{"formula": "wurtz-stannite HgCu2SiS4", "xc": "the study of doping limits (r²SCAN, against HSE06's band edges)", "n-type doping limit below the conduction-band bottom [eV]": 0.68, "p-type doping limit above the valence-band top [eV]": 0.18}
{"formula": "Sn5La12Se28", "sg": "P1", "xc": "the study of doping limits (r²SCAN+rVV10, against HSE06's band edges)", "n-type doping limit below the conduction-band bottom [eV]": 0.11, "p-type doping limit above the valence-band top [eV]": 0.70}
{"formula": "ReP3", "sg": "Pnma", "xc": "the study of doping limits (r²SCAN+rVV10, against HSE06's band edges)", "n-type doping limit below the conduction-band bottom [eV]": -0.41, "p-type doping limit above the valence-band top [eV]": -1.23}
{"formula": "Mg4Nb2O9", "sg": "P-3c1", "xc": "the study of doping limits (r²SCAN, against HSE06's band edges)", "n-type doping limit below the conduction-band bottom [eV]": 0.31}
{"formula": "In4SiSb2Te", "sg": "I-42m", "xc": "the study of doping limits (r²SCAN+rVV10, against HSE06's band edges)", "n-type doping limit below the conduction-band bottom [eV]": 0.05, "p-type doping limit above the valence-band top [eV]": 0.60}
{"formula": "defect chalcopyrite CdIn2Te4", "sg": "I-4", "xc": "the study of doping limits (r²SCAN+rVV10, against HSE06's band edges)", "n-type doping limit below the conduction-band bottom [eV]": 0.22, "p-type doping limit above the valence-band top [eV]": 0.47}
{"formula": "kesterite ZnAg2SiSe4", "xc": "the study of doping limits (r²SCAN, against HSE06's band edges)", "n-type doping limit below the conduction-band bottom [eV]": 0.73, "p-type doping limit above the valence-band top [eV]": 0.25}
{"formula": "chalcopyrite silver gallium selenide", "sg": "I-42d", "xc": "the study of doping limits (r²SCAN+rVV10, against HSE06's band edges)", "n-type doping limit below the conduction-band bottom [eV]": 0.43, "p-type doping limit above the valence-band top [eV]": -0.23}
{"formula": "Sn3RbAs3", "sg": "Pnma", "xc": "the study of doping limits (r²SCAN+rVV10, against HSE06's band edges)", "n-type doping limit below the conduction-band bottom [eV]": -0.16, "p-type doping limit above the valence-band top [eV]": -0.47}
{"formula": "CdAlBiTe", "sg": "Pmn21", "xc": "the study of doping limits (r²SCAN+rVV10, against HSE06's band edges)", "n-type doping limit below the conduction-band bottom [eV]": -0.29}
{"formula": "alpha-Ga4GeO8", "xc": "the study of doping limits (r²SCAN, against HSE06's band edges)", "n-type doping limit below the conduction-band bottom [eV]": 0.37, "p-type doping limit above the valence-band top [eV]": 2.17}
{"formula": "chalcopyrite zinc silicon arsenide", "xc": "the study of doping limits (r²SCAN+rVV10, against HSE06's band edges)", "n-type doping limit below the conduction-band bottom [eV]": 0.39, "p-type doping limit above the valence-band top [eV]": -0.40, "lower doping limit [eV]": -0.40}
{"formula": "Mg5Te4S", "sg": "I-4m2", "xc": "the study of doping limits (r²SCAN+rVV10, against HSE06's band edges)", "n-type doping limit below the conduction-band bottom [eV]": -0.308, "p-type doping limit above the valence-band top [eV]": 0.33}
{"formula": "MgCdGe2P4", "sg": "I-4", "xc": "the study of doping limits (r²SCAN+rVV10, against HSE06's band edges)", "n-type doping limit below the conduction-band bottom [eV]": 0.41, "p-type doping limit above the valence-band top [eV]": 0.30, "higher doping limit [eV]": 0.41}
{"formula": "CuZn2InSe4", "sg": "I-42m", "xc": "the study of doping limits (r²SCAN+rVV10, against HSE06's band edges)", "n-type doping limit below the conduction-band bottom [eV]": 0.284, "p-type doping limit above the valence-band top [eV]": 0.26}
{"formula": "GaZn2AgSe4", "sg": "I-42m", "xc": "the study of doping limits (r²SCAN, against HSE06's band edges)", "n-type doping limit below the conduction-band bottom [eV]": 0.43, "p-type doping limit above the valence-band top [eV]": 0.39}
{"formula": "AuPrTe2", "sg": "Pbcm", "xc": "the study of doping limits (r²SCAN+rVV10, against HSE06's band edges)", "n-type doping limit below the conduction-band bottom [eV]": 0.04}
{"formula": "spinel MgLu2Se4", "xc": "the study of doping limits (r²SCAN+rVV10, against HSE06's band edges)", "n-type doping limit below the conduction-band bottom [eV]": -0.57, "p-type doping limit above the valence-band top [eV]": 0.06, "lower doping limit [eV]": -0.57}
{"formula": "half-Heusler zirconium nickel tin", "sg": "F-43m", "xc": "the study of doping limits (r²SCAN, against HSE06's band edges)", "n-type doping limit below the conduction-band bottom [eV]": -1.02, "p-type doping limit above the valence-band top [eV]": -0.47}
{"formula": "Bi2PbTe4", "sg": "R-3m", "xc": "the study of doping limits (r²SCAN+rVV10, against HSE06's band edges)", "n-type doping limit below the conduction-band bottom [eV]": 0.24, "p-type doping limit above the valence-band top [eV]": 0.15, "higher doping limit [eV]": 0.24}
{"formula": "bismuth metasilicate", "sg": "Cmc21", "xc": "the study of doping limits (r²SCAN, against HSE06's band edges)", "n-type doping limit below the conduction-band bottom [eV]": 0.69, "p-type doping limit above the valence-band top [eV]": 1.22}
{"formula": "Zn2CdTe3", "sg": "Cc", "xc": "the study of doping limits (r²SCAN, against HSE06's band edges)", "n-type doping limit below the conduction-band bottom [eV]": 0.07, "p-type doping limit above the valence-band top [eV]": -0.44}
{"formula": "LaBr2F", "sg": "P63/mmc", "xc": "the study of doping limits (r²SCAN+rVV10, against HSE06's band edges)", "n-type doping limit below the conduction-band bottom [eV]": -0.32}
{"formula": "InGa3As4", "sg": "P-43m", "xc": "the study of doping limits (r²SCAN+rVV10, against HSE06's band edges)", "n-type doping limit below the conduction-band bottom [eV]": -0.58, "p-type doping limit above the valence-band top [eV]": -0.70}